Calculated properties

formula & system & theory & remark & result \\
\hline
the reaction C2H5* → CH3* + CH2* on Al-terminated RuAl(100) & - & r2SCAN+rVV10//rev-vdW-DF2 & not checked against measurements & reaction energy for separately adsorbed reactants and products 0.60 eV \\
Cu2O(100) model of the Cu native oxide, with 5.6 bridging OH sites per nm² & reaction O-H* + HfCp2Cl2 → O-Hf(C5H5)Cl2* + CpH (HfCp2Cl2 = dichlorobis(cyclopentadienyl)hafnium), 1.43 nm² of surface per supercell & r2SCAN+rVV10 & not checked against measurements & ΔE_rxn (separated reactants → adsorbed products) -0.69 eV; overall reaction energy, separated reactants to separated products -0.72 eV; ΔE_r for non-interacting reactants going to non-interacting products, with the surface annealed -0.94 eV \\
C2H5* dissociation to CH3CH* + H* at the (0001) surface of ruthenium & - & r2SCAN+rVV10//rev-vdW-DF2 & not checked against measurements & reaction energy for separately adsorbed reactants and products -0.49 eV \\
NiCl* dissociation to Ni* and Cl* on the Ni(111) surface & - & r2SCAN+rVV10//rev-vdW-DF2 & this method puts whole depositions too far uphill & reaction energy for separately adsorbed reactants and products -0.02 eV \\
step in which adsorbed Rh(CH3)(PF3)2 and adsorbed H react to give adsorbed Rh(PF3)2 and adsorbed CH4 on Rh(211) & - & rev-vdW-DF2 & this method puts whole depositions too far uphill & reaction energy for separately adsorbed reactants and products -0.44 eV \\
otherwise hydrogen-covered (0001) face of 4H-SiC with bilayer steps & reaction Cl* + H* → HCl(g) (recombinative desorption) at an atom of a step's edge and the lower terrace's nearest (C-Cl and Si-H), slab model with a 2.62 nm² lateral cell & RPBE//r2SCAN+rVV10 & not checked against measurements & reaction energy to the separated products 1.84 eV; surface reaction energy excluding product desorption 1.90 eV; energy needed to release the adsorbed product into the gas phase -0.06 eV \\
otherwise adsorbate-free Si(001)-2×1 at +3.0% in-plane strain & reaction SiH2* → SiH* + H* (decomposition of an adsorbed fragment; the group's H moves to a surface Si atom that is bonded to its site) bridging neighbouring atoms of two dimers in one row (Si and Si), slab model with a 2.51 nm² lateral cell & r2SCAN+rVV10 & not checked against measurements; a bare dimer is flat rather than buckled in some state; a structure isn't fully relaxed; its electronic state is in doubt; on this stretched face a flat dimer may be lower; the reference surface isn't in its lowest form & ΔE_rxn, product at the best site found -0.44 eV \\
otherwise H-covered Si(001)-2×1, with one Sb atom in the nearest like top site that isn't bonded to the site & reaction Cl* + H* → HCl(g) (recombinative desorption) at the two atoms of one dimer (Si-Cl and Si-H), no H on Sb, 2.36 nm² cell & r2SCAN+rVV10 & not checked against measurements & reaction energy to the separated products 3.07 eV; surface reaction energy excluding product desorption 2.77 eV; energy needed to release the adsorbed product into the gas phase 0.31 eV \\